Simulation summary

Within HSE06 hybrid DFT, interstitial O atom in the vicinity of the a-HfO₂/a-In₂O₃ interface (6.9 Å inside a-In₂O₃ from interface 1, coordinated by 2 O (q = +2) or 4 In (q = -2)) (remark: one site in one model; a metastable level; the glass itself may hold the carrier; its depth differs with its charge; this method missed its lab check; includes rebonding) is found to have an optical (vertical) transition level ε_opt(-1→-2) with respect to the valence band maximum of amorphous In₂O₃ of 3.00 eV, an E(q = -2, geometry of q = -1) − E(q = -2, relaxed geometry) of 1.80 eV, an optical (vertical) transition level ε_opt(-2→-1) with respect to the valence band maximum of amorphous In₂O₃ of 0.22 eV, an E(q = -1, geometry of q = -2) − E(q = -1, relaxed geometry) of 0.97 eV and a ΔQ (-1/-2) of 10.8 amu^½ Å.